Simulation summary

## monoclinic Hg₂Na₂TeSe in C2/m, monoclinic
DFT (r2SCAN) results
mean high-frequency relative permittivity: 6.420
static refractive index n(0) averaged over directions: 2.534

## rhombohedral ZnCs₄P₂ in R3̄m, rhombohedral, (0001)-plane biaxial strain: +1.6%
DFT (PBEsol) results
remark: doubtful
mean high-frequency relative permittivity: 5.248
static refractive index n(0) averaged over directions: 2.291

## triclinic BiTlNa₂IBr₅ in P1, triclinic
DFT (r2SCAN) results
mean high-frequency relative permittivity: 3.911
static refractive index n(0) averaged over directions: 1.978

## K3AuS2 in R-3c
r2SCAN+D3(BJ)-ATM results
mean high-frequency relative permittivity: 3.323
static refractive index n(0) averaged over directions: 1.823
birefringence Δn (ne − no): 0.316